Simulation summary

| crystal | case | theory | remark | result |
|---|---|---|---|---|
| amorphous SiO2 with 4.1 OH per nm² | reaction O-H* + O-Ti(C5Me5)(OMe)2* → (O)2Ti(C5Me5)(OMe)* + MeOH (later ligand exchange; following O-H* + Ti(C5Me5)(OMe)3 → O-Ti(C5Me5)(OMe)2* + MeOH; the grafted Ti is bonded to one O of the surface), 1.45 nm² cell | rev-vdW-DF2//r²SCAN+rVV10 | r2SCAN+rVV10 missed its lab check on barriers; may be largely strain; one patch of a glass that a learned potential made | Ea 1.04 eV; transition-state energy relative to the adsorbed products 0.16 eV |
| Ge(100)-(2×1), with one SH and one H on each dimer, and every SH on the same side of the row | etch step (*Ge)2(*GeH)Ge(SH) + HF(g) + H2O(g) → (*Ge)2GeF(SH) + *GeH2 + H2O(g) (HF breaking the Ge-Ge dimer bond, with H2O as the proton's relay), at a site where one Ge atom starts bonded to S at 2.26, Ge at 2.45, Ge at 2.46, Ge at 2.50 Å, 1.28 nm² cell | RPBE//r²SCAN+rVV10 | r2SCAN+rVV10 missed its lab check on barriers | activation energy from the adsorbed state 1.73 eV; transition state energy with respect to the separated reactants 1.34 eV; ETS − E_products(ads) 1.06 eV |
| Si(100)-(2×1) surface with one NH2 and one H per dimer (all NH2 on the same side of the dimer row) | etch step (*Si)2(*SiH)Si(NH2) + HF(g) + HF(g) → (*Si)2(*SiH)SiF + HF(g) + NH3(g) (HF replacing NH2, with a second HF as the proton's relay), periodic slab with a lateral area of 1.18 nm² | RPBE//r²SCAN+rVV10 | r2SCAN+rVV10 missed its lab check on barriers; a higher saddle may lie on the way; the saddle covers only a later part of the step | activation energy from the adsorbed state 0.42 eV; TS energy relative to isolated reactants -0.52 eV; overall Ea (max. rise from any state to a later one, incl. desorption) 0.42 eV |